{"compound": "underdense amorphous InGaZnO4 of density 4.75 g/cm³", "system": "Ga atom (bonded to 4 O; 3.51 Å from the defect) at an O vacancy (charge 0; the missing O was bonded to 2 In and 1 Zn; nearest metals Zn at 1.6 Å, In at 1.9 Å, In at 2.5 Å, Ga at 3.0 Å and Ga at 3.5 Å)", "method": "DFT-r2SCAN", "remark": "not checked against measurements; a learned potential made the glass; with the core hole its sign may differ", "initial-state Ga 1s binding-energy shift (relative to its element's mean in the defect-free film) [eV]": 0.27, "initial-state Ga 1s binding-energy shift (relative to the same atom without the defect) [eV]": 0.24}